[r²SCAN] monoclinic Ta₃ZrN₆ in P2₁/m: CIE 1976 lightness = 63, a* coordinate in CIELAB color space = -1, b* (CIELAB color) = -7, metric chroma C*_ab = 7
[r²SCAN] rhombohedral Al₇Au₂Y₃ in R3̄m: volume-normalized absorption cross section of a small nanosphere in water (400–700 nm) = 12 μm²/μm³, volume-normalized absorption cross section of a small nanosphere in water (700–1350 nm) = 3.9 μm²/μm³
[r²SCAN] NbPd4Cu5 in P-1: average net Bader charge per Nb atom = 1.38 e, average net Bader charge per Pd atom = -0.44 e, average net Bader charge per Cu atom = 0.07 e
[r²SCAN] Sr2FeO3S in P4/nmm: unscreened Drude plasma frequency ħω_p = 2.25 eV, lowest bare plasma energy over all polarisations = 0.47 eV, first (lowest) plasmon energy = 11.88 eV, solar absorptivity of the opaque material = 72 %, visible transmittance T_vis at a film thickness of 10 nm = 59 %, width of the hyperbolic region = 0.14 eV
[r²SCAN] tetragonal FeNiMg₁₄O₁₆ in P4/mmm: T_N = 60 K, mean-field ordering temperature = 244 K, paramagnetic Curie–Weiss temperature = -215 K, magnon energy bandwidth = 69 meV, maximum spin-wave velocity = 24 km s⁻¹, minimum spin-wave velocity = 4.5 km s⁻¹
[r2SCAN+U] Sr2NiRhO6 in I4/m: net magnetic moment μ = 0.0 μB/atom
[r²SCAN] monoclinic BaHfP₂O₈ in C2/m: magnitude of C_Q(Hf) = 1271 MHz, Hf NQR frequency ν_NQR (highest line) = 268 MHz, V_zz(P) = -2.92 ×10²¹ V/m², EFG asymmetry parameter η at the P site = 0.05
[r²SCAN] orthorhombic Ga₈Ag₃La₃ in Immm: R(450 nm) = 61 %, R(550 nm) = 60 %, R(633 nm) = 59 %, R(650 nm) = 59 %